DFT results

r²SCAN predicts that AgAu2Cu5 (space group Cmmm, orthorhombic) has a mean distance from Ag to its 12 nearest neighbours of 2.715 Å.
PBEsol predicts that Zn5Ag3Al4 (space group Cm, monoclinic) has a mean distance from Ag to its 12 nearest neighbours of 2.810 Å and a mean distance from Zn to its 12 nearest neighbours of 2.802 Å.
r²SCAN gives K3Na2AgTe3 (space group Amm2, orthorhombic) a mean distance from Ag to its 12 nearest neighbours of 3.507 Å.